First-principles data

gillespite I (BaFeSi4O10) was studied in r²SCAN+U, where its calculated band gap Eg equals 3.62 eV. KMg2(BF4)F4 (P21/m) was studied in HSE, where its calculated band gap Eg equals 8.97 eV.